| Crystal | Symmetry | System | Functional | Remark | Result |
|---|---|---|---|---|---|
| Ca2Pt3InAl4 | P-4m2, #115 | In_i^0 defect, 30-site supercell | PBEsol | - | electronic density of states near the Fermi level (within about 0.4 eV) 0.429 states/eV per atom |
| Y8Ge3Se5 | R-3m | - | PET-OMat-S (machine-learned potential) | - | atomic volume 25 A^3/atom |
| Ni9Si2Sb | P4/mmm, #123 | Co_Ni defect (site 2 of 4), x_Co = 5.56% | r2SCAN | - | cell length a 3.559 Å; unit-cell parameter c 10.52 Å; avg. dopant–NN distance (12 neighbors) 2.460 Å; volume change per atom -0.140 % |
| (100) ordered AgCl0.5Br0.5 surface | Fmm2, #42 | 16.8-Å-thick slab | AM05 | - | E_vac − E_CBM 4.2 eV |
| NbCoAs | Pnma | (010) surface, 3.7 Å film | PBEsol+DMFT | - | largest paramagnetic-state d-shell local moment at long times 0.140 μ_B; highest instantaneous on-site magnetic moment of the d electrons 1.742 μ_B |
| RuCoPbO6 | P312, #149 | H_i^0 defect, 27-site supercell | r2SCAN | - | electronic density of states near the Fermi level (within about 0.4 eV) 0.328 states/eV per atom; electron spin polarization in an energy window around EF 54.80 %; M_tot per cell 4.47 μ_B; largest local magnetic moment (spin contribution) 1.135 μ_B |
| Ag2Cu2TeO6 | C2/m, #12 | - | PBEsol | not the ground state | heat of formation -0.6 eV per atom |
| Nb5Ir4Rh | P4/mmm, #123 | Pd_Rh defect, 1-in-4 replacement | vdW-DF3-opt1 | - | electronic density of states near the Fermi level (within about 0.4 eV) 0.798 states/eV per atom |
| (100) La2SnSe5 surface | Pbam, #55 | 12.1-Å-thick slab | r2SCAN | - | average nearest-neighbor distance ⟨dNN⟩ 2.817 Å; film thickness measured between the outermost atomic centers 11.38 Å; shortest interatomic contact 2.614 Å |
| CaYS2 | R-3m, #166 | - | r2SCAN | - | electronic density of states near the Fermi level (within about 0.4 eV) 0.331 states/eV per atom |
| CdSiP2 | I-42d | Ta substituting for Cd, 1 in 10 | HSE06 | - | substitution energy E_sub 2.1 eV |
| LaAu2Ag2 | I4/mmm | - | PBEsol | - | heat of formation -0.4 eV per atom |